Simulation summary

- Sr2ScAsO6 (space group Fm-3m): DFT-HSE06 computed bandgap 5.25 eV
- Sr2Eu(AsO4)2 (space group No. 166): DFT-HSE06 computed bandgap 2.15 eV
- La2Rh4PdSb3 (space group No. 115): DFT-r2SCAN computed bandgap 0.00 eV
- Tl3In(AsO4)2 (space group No. 12): DFT-HSE06 computed bandgap 3.69 eV
- Sr2AgAs2 (space group No. 12): DFT-HSE06 computed bandgap 0.18 eV
- BaAgPoF (space group No. 129): DFT-HSE06 computed bandgap 1.68 eV
- α-Bi2O3 (space group No. 14): DFT-HSE06 computed bandgap 3.37 eV; vs experimental value: band gap 2.85 eV (α, monoclinic)
- CaAg6Cl8 (space group No. 147): DFT-HSE06 computed bandgap 3.21 eV
- LaAc3N4 (space group No. 65): DFT-r2SCAN computed bandgap 0.00 eV
- GaCr5S8 (space group No. 8): DFT-HSE06 computed bandgap 1.98 eV
- RbCo(SeO4)2 (space group No. 2): r2SCAN+U computed bandgap 1.51 eV
- Pt2SnS3 (space group No. 164): DFT-HSE06 computed bandgap 0.00 eV
- ZnP2O6 (space group Cc): DFT-HSE06 computed bandgap 6.95 eV
- Rb6InP3S14 (space group No. 15): DFT-HSE06 computed bandgap 3.06 eV
- Nb9W (space group No. 11): DFT-r2SCAN computed bandgap 0.00 eV
- LaAl4Cm3O12 (space group No. 155): DFT-HSE06 computed bandgap 5.75 eV
- ordered Ta0.25Nb0.75VO5 (space group No. 6): DFT-HSE06 computed bandgap 3.33 eV
- ZnPt3O8 (space group No. 166): DFT-HSE06 computed bandgap 0.00 eV
- C32H20Br4N6NiS4 (space group No. 2): r2SCAN+rVV10 computed bandgap 0.98 eV
- Rb2Ce2MgS6 (space group No. 12): r2SCAN+rVV10 computed bandgap 1.55 eV
- Ni2Si (space group No. 63): DFT-HSE06 computed bandgap 0.00 eV; vs experimental value: Ni2Si (Pnma): band gap 0 eV (metallic, no gap)
- CrRhSnO6 (space group No. 102): DFT-HSE06 computed bandgap 0.18 eV
- Ba3Fe2O7 (space group No. 139): DFT-HSE06 computed bandgap 0.00 eV
- C7H6AgF3N2O2 (space group No. 2): DFT-HSE06 computed bandgap 4.08 eV